Calculated properties

Calculations on a surface O atom (bonded to 3 Hf; 2.7 Å below the surface's top heavy atom; one of 11 alike) of clean surface of HfO2 in the amorphous phase with r2SCAN+rVV10 (remark: one small patch, and a learned potential made the glass) yield a minimum bond distance r_min(O–Hf) of 2.07 Å and a length of the longest oxygen–hafnium bond of 2.13 Å.